Simulation summary

Formula	Case	Functional	Result
Hf(OH)F₂–OHf(OH)₃ molecule in water	before any attack on the bond shown by the dash	B3LYP-D4/C-PCM	Hf–O distance to the leaving group 1.943 Å
reactant adduct in the vapor-phase ligand-exchange step Hf(CH₃O)₂(CH₃)₂ + Al(CH₃)₃ → Hf(CH₃O)(CH₃)₃ + Al(CH₃O)(CH₃)₂	singlet	ωB97X-D3(BJ)	r_Hf–O (bond cleaved in the reaction) 1.92 Å; bond order (Mayer) of the Hf–O bond broken on going from reactants to products 1.11; r_Al–C (bond cleaved in the reaction) 2.03 Å; bond order (Mayer) of the Al–C bond broken on going from reactants to products 0.79; distance between the Hf and C atoms that become bonded in the reaction 2.62 Å; Hf-C MBO (bond formed on reaction) 0.32
transition state in the aqueous cleavage of the Hf-O bond of Hf(OH)3-OAl(OH)2(H2O) (a cluster model of doped or mixed HfO2) by HCl	3 further explicit waters, etchant at 1 mol/L, its parts already together, direct path with no adduct; at this point: Hf-Cl forms and Hf-O breaks	B3LYP-D4/C-PCM	Hf–O distance to the leaving group 2.897 Å; abs(ν_imag) 95 cm-1; forming Hf–Cl bond distance 2.781 Å; forming bond–leaving group bond angle 132 degrees
first TS of the aqueous Hf(OH)F₂-OHf(OH)₃ + HCl reaction (Hf-O bond breaking, cluster model of HfO₂)	3 further explicit waters, etchant at 1 mol/L, its parts already together, a path on which the metal first binds the new group; at this point: Hf-Cl forms	B3LYP-D4/C-PCM	Hf–O distance to the leaving group 2.107 Å; abs(ν_imag) 67 cm-1; forming Hf–Cl bond distance 3.400 Å; forming bond–leaving group bond angle 75 degrees